{"compound": "Sr2NiZn6", "space_group": "P-3m1", "method": "r²SCAN", "electronic DOS at the Fermi energy [per eV per atom]": 0.44}
{"compound": "Co4InNb", "space_group": "F-43m", "method": "r²SCAN", "electronic DOS at the Fermi energy [per eV per atom]": 0.96}
{"compound": "Fe5HoP3", "space_group": "Pnma", "method": "r²SCAN", "electronic DOS at the Fermi energy [per eV per atom]": 0.46}
{"compound": "La2CrNi3As4", "space_group": "P-4m2", "method": "r²SCAN", "electronic DOS at the Fermi energy [per eV per atom]": 0.41}
{"compound": "Sr2Pd3AuAs4", "space_group": "P-4m2", "method": "r²SCAN", "electronic DOS at the Fermi energy [per eV per atom]": 0.33}
{"compound": "B10FeLa2", "space_group": "Pbam", "method": "r²SCAN", "electronic DOS at the Fermi energy [per eV per atom]": 0.17}
{"compound": "Ba4CaSr3", "space_group": "C2/m", "method": "r²SCAN", "electronic DOS at the Fermi energy [per eV per atom]": 0.47}
{"compound": "AuLa3Rh8", "space_group": "R-3m", "method": "r²SCAN", "electronic DOS at the Fermi energy [per eV per atom]": 0.69}
{"compound": "Al3Sc2Zn", "space_group": "P63/mmc", "method": "r²SCAN", "electronic DOS at the Fermi energy [per eV per atom]": 0.66}
{"compound": "CeK3Se8U3", "space_group": "R-3m", "method": "r²SCAN+rVV10", "electronic DOS at the Fermi energy [per eV per atom]": 0.32}
{"compound": "AuMg4Zn3", "space_group": "R-3m", "method": "r²SCAN", "electronic DOS at the Fermi energy [per eV per atom]": 0.29}
{"compound": "Pd6InSn", "space_group": "P4/mmm", "method": "r²SCAN", "electronic DOS at the Fermi energy [per eV per atom]": 0.63}
{"compound": "TaNbSn", "space_group": "I4mm", "method": "r²SCAN", "electronic DOS at the Fermi energy [per eV per atom]": 0.39}
{"compound": "GdCu5", "space_group": "P6/mmm", "method": "r²SCAN", "electronic DOS at the Fermi energy [per eV per atom]": 0.57}
{"compound": "AgGa5In2", "space_group": "P21/m", "method": "r²SCAN", "electronic DOS at the Fermi energy [per eV per atom]": 0.40}
{"compound": "CuGaIrNi", "space_group": "Pmmm", "method": "r²SCAN", "electronic DOS at the Fermi energy [per eV per atom]": 0.68}
{"compound": "Fe6Sn6Tm", "space_group": "P6/mmm", "method": "r²SCAN", "electronic DOS at the Fermi energy [per eV per atom]": 0.42}
{"compound": "Ag2S6SeV3", "space_group": "Amm2", "method": "r²SCAN", "electronic DOS at the Fermi energy [per eV per atom]": 0.048}
{"compound": "Hf6P2S", "space_group": "C2/m", "method": "r²SCAN", "electronic DOS at the Fermi energy [per eV per atom]": 0.56}
{"compound": "Bi5Pd2Sr5", "space_group": "C2/m", "method": "r²SCAN+rVV10", "electronic DOS at the Fermi energy [per eV per atom]": 0.25}
{"compound": "Ag4CaGa2Zn", "space_group": "R-3m", "method": "r²SCAN", "electronic DOS at the Fermi energy [per eV per atom]": 0.33}
{"compound": "Ag6Br12Mn", "space_group": "R-3", "method": "r²SCAN+U+rVV10", "electronic DOS at the Fermi energy [per eV per atom]": 0.64}
{"compound": "gamma′-Fe4N", "method": "r²SCAN", "electronic DOS at the Fermi energy [per eV per atom]": 0.48}
{"compound": "Ga3Ni5Si2", "space_group": "Cmcm", "method": "r²SCAN", "electronic DOS at the Fermi energy [per eV per atom]": 0.34}
{"compound": "CrMo3V6", "space_group": "P21/m", "method": "r²SCAN", "electronic DOS at the Fermi energy [per eV per atom]": 0.89}
{"compound": "Fe9ScTi2", "space_group": "R-3m", "method": "r²SCAN", "electronic DOS at the Fermi energy [per eV per atom]": 0.40}
{"compound": "Cu3InSc4", "space_group": "R-3m", "method": "r²SCAN", "electronic DOS at the Fermi energy [per eV per atom]": 0.72}
{"compound": "Al2RuZr6", "space_group": "P-62m", "method": "r²SCAN", "electronic DOS at the Fermi energy [per eV per atom]": 1.05}
{"compound": "Ag3GaMg2", "space_group": "Cmmm", "method": "r²SCAN", "electronic DOS at the Fermi energy [per eV per atom]": 0.23}
{"compound": "As3Y5", "space_group": "P63/mcm", "method": "r²SCAN", "electronic DOS at the Fermi energy [per eV per atom]": 0.67}
{"compound": "AgBa2In3Zn4", "space_group": "P-4m2", "method": "r²SCAN", "electronic DOS at the Fermi energy [per eV per atom]": 0.39}
{"compound": "Ba2CaPd4Ge3", "space_group": "P-4m2", "method": "r²SCAN", "electronic DOS at the Fermi energy [per eV per atom]": 0.53}